Simulation summary

Zn$_{2}$LaMg$_{2}$, (100)-oriented slab, about 9 Å thick (on the ordered crystal's own axes), with Sc for the outermost La; LDA+SOC; density of states within about 0.2 eV of the Fermi energy 0.729 states/eV per atom
AuAg3 (space group Cmcm); TM; density of states within about 0.2 eV of the Fermi energy 0.308 states/eV per atom
(100)-oriented orthorhombic GaIn$_{5}$Y$_{6}$ surface (space group Cmmm), 7.8 Å film; GGA-PBEsol; density of states within about 0.2 eV of the Fermi energy 1.172 states/eV per atom
Ru$_{2}$Si, (010)-oriented slab, about 8 Å thick, with Co for the outermost Ru; HSE12; density of states within about 0.2 eV of the Fermi energy 0.223 states/eV per atom; spin polarization near the Fermi level 14.05 %; highest spin moment of any atom 1.946 Bohr magnetons
Sc2Au3Ag, (110) film, about 12 Å thick; SG4; density of states within about 0.2 eV of the Fermi energy 0.554 states/eV per atom
AuAl (space group P4/nmm), (001) surface, 15.8 Å film; WC; density of states within about 0.2 eV of the Fermi energy 0.245 states/eV per atom
Ti5Se4 (space group I4/m), (001) surface, 6.9 Å film; r²SCAN+SOC; density of states within about 0.2 eV of the Fermi energy 1.036 states/eV per atom
Sc4Ni5Zn (space group P4/mmm), (110) surface, 6.6 Å film; HSEsol; density of states within about 0.2 eV of the Fermi energy 0.500 states/eV per atom
(110)-oriented tetragonal MoNb$_{5}$ surface (space group P4/mmm), 4.6 Å film; GGA-PBEsol (remark: doubtful); density of states within about 0.2 eV of the Fermi energy 1.206 states/eV per atom
AuSn4Sb2 (space group C2/m); OFR2; density of states within about 0.2 eV of the Fermi energy 0.395 states/eV per atom
(110)-oriented cubic InIr$_{2}$Mg surface (space group Fm$\bar{3}$m), 4.5 Å film; HSE (remark: doubtful); density of states within about 0.2 eV of the Fermi energy 0.543 states/eV per atom
FeCoSi (space group Pnma), (010) surface, 5.6 Å film; GGA-PBEsol; density of states within about 0.2 eV of the Fermi energy 0.871 states/eV per atom; spin polarization near the Fermi level -33.54 %; highest spin moment of any atom 2.401 Bohr magnetons